Calculated properties

An O vacancy holding one H (charge 0; as H on metal; the missing O was bonded to 2 In, 1 Ga and 1 Zn; nearest metals Zn at 2.0 Å, In at 2.3 Å, In at 2.3 Å, Ga at 2.3 Å and Ga at 3.3 Å) in amorphous mixed oxide of indium, gallium and zinc in the atomic proportions 4:1:1 was studied in LAK on r2SCAN geometries (remark: not checked against measurements; a learned potential made the glass; it may ionize in a larger cell; this form is never the stable one in HSE06), where its In, Ga and H hyperfine-induced ESR width (SD of the full spectrum about its centre) equals 106.7 mT, its standard deviation σ of the entire In, Ga and H hyperfine pattern in ESR after removing the nucleus with the largest contribution equals 45.9 mT and its spin delocalization (participation ratio, fraction of the ~170-atom cell) equals 0.063.